Simulation summary

formula	system	functional	remark	harmonic ΔG_ads at 200 °C, 10 Pa [eV]	harmonic ΔG_ads at 300 °C, 10 Pa [eV]	harmonic ΔG_ads at 400 °C, 10 Pa [eV]
CH3N(CH3)CHCH2 adsorbed on Al-terminated Ni2Al3(10-11)	-	RPBE//rev-vdW-DF2	the same calculation in rev-vdW-DF2 missed its lab check on binding energies	0.35	0.66	0.96
CH₂CHCHCO on Al/Ru-terminated RuAl(110)	-	optB88-vdW//rev-vdW-DF2	the same calculation in rev-vdW-DF2 missed its lab check on binding energies	-1.17	-0.86	-0.55
AlCl adsorbed on Al-terminated NiAl(100)	-	RPBE//rev-vdW-DF2	the same calculation in rev-vdW-DF2 missed its lab check on binding energies	-1.29	-1.06	-0.83
Al(MeCp)Cl2 adsorbed on Al-terminated D023-ZrAl3(110)	-	RPBE//rev-vdW-DF2	the same calculation in rev-vdW-DF2 missed its lab check on binding energies	0.36	0.64	0.92
CH₃CH(CH₃)NCHCH₃* on NiSi(010) (Ni/Si termination, cell with b < a < c)	-	RPBE//rev-vdW-DF2	the same calculation in rev-vdW-DF2 missed its lab check on binding energies	0.69	0.99	1.29
SiHF₃ on Co/Si-terminated CoSi₂(110)	-	r2SCAN+rVV10//rev-vdW-DF2	the same calculation in rev-vdW-DF2 missed its lab check on binding energies	0.81	1.02	1.23
SiF₃CH₃/HfSi(210) (Si termination, lattice parameters b < c < a)	-	rev-vdW-DF2	this method missed its lab check on binding energies	0.62	0.86	1.09
ring-closed CH₂CH₂CH₂CH₂CH₂ adsorbed on the silicon-terminated (110) face of Mo₅Si₃	-	r2SCAN+rVV10//rev-vdW-DF2	the same calculation in rev-vdW-DF2 missed its lab check on binding energies	0.66	0.89	1.12
CpH adsorbed on Rh(100)	-	r2SCAN+rVV10//rev-vdW-DF2	the same calculation in rev-vdW-DF2 missed its lab check on binding energies	-1.73	-1.45	-1.18
Al(C2H5)2(dmap) adsorbed on Al/Cu-terminated η2-CuAl(001) (axes b < c < a)	dmap: 1-dimethylamino-2-propoxide	optB88-vdW//rev-vdW-DF2	the same calculation in rev-vdW-DF2 missed its lab check on binding energies	-0.72	-0.41	-0.11
BH₂N(C(CH₃)(NCH₃))(CH₃)(ads) on Cu(111)	-	r2SCAN+rVV10//rev-vdW-DF2	the same calculation in rev-vdW-DF2 missed its lab check on binding energies; a lower, chelated state may have been missed	-0.29	0.01	0.30
SiCl3OC(CH3)(CHC(CH3)(O)) adsorbed on Sc/Si-terminated ScSi(010) (axes c < a < b)	-	optB88-vdW//rev-vdW-DF2	the same calculation in rev-vdW-DF2 missed its lab check on binding energies; a lower, chelated state may have been missed	-2.19	-1.88	-1.58
Al(N(CH3)2)2Cl adsorbed on Al/Cu-terminated θ-CuAl2(101)	-	optB88-vdW//rev-vdW-DF2	the same calculation in rev-vdW-DF2 missed its lab check on binding energies	-0.98	-0.67	-0.35
AlCl₃* on Ni(111)	-	r2SCAN+rVV10//rev-vdW-DF2	the same calculation in rev-vdW-DF2 missed its lab check on binding energies; some starts fell apart, so it may be short-lived	-1.03	-0.78	-0.55